DFT results

clean (100) surface of silicon with p(2×2) ordering of buckled dimers, C atom (in CH3Al; bonded to 3 H and Al) of reacted AlHMe2 (split into CH4Al (on Si) and CH3 (on Si)), coverage 0.85 per nm²; PBEsol ΔSCF on r2SCAN+rVV10 geometries (remark: its lab check passed, but had no case like this; other products may be lower); core-level C 1s binding energy (from the vacuum level of the adsorbate-free surface, calibrated to one measured line): 288.78 eV
low-density amorphous structure of InGaZnO₄ at 4.75 grams per cubic centimetre, Zn atom (bonded to 4 O; 3.51 Å from the defect) at an O vacancy holding one H (charge +1; as H on metal; the missing O was bonded to 1 In and 2 Ga; nearest metals In at 2.0 Å, Ga at 2.7 Å, Ga at 2.9 Å, Zn at 3.2 Å and Zn at 3.3 Å); HSE06 on r2SCAN geometries (remark: such values missed their lab check; a learned potential made the glass; includes a lasting rearrangement of the glass); quadrupole coupling C_Q of ⁶⁷Zn: 46.5 MHz
Si dangling-bond trap with three C back-bonds near the nitridated SiO₂/4H-SiC interface on the polar faces, 0.7 Å into the 4H-SiC from interface 1, the Si face, (0001), of 4H-SiC against nitrided SiO2, total charge 0, reaction: Si• + H2O → Si-OH + H; LC-ωPBE (remark: one path at one site in one model; the bonds that change differ from those named; not checked against measurements); energy of the initial state relative to the neutral dangling bond alone and H2O in the gas: 0.13 eV; energy of the transition state relative to the neutral dangling bond alone and H2O in the gas: 1.19 eV; energy of the final state relative to the neutral dangling bond alone and H2O in the gas: -0.03 eV
single Sb atom on freestanding 1H-TaS₂ monolayer with an S divacancy formed by removing the top and bottom S atoms of one column; RPBE on rev-vdW-DF2 geometries (remark: not checked against measurements); barrier to pass through the sheet from where it lands: 1.38 eV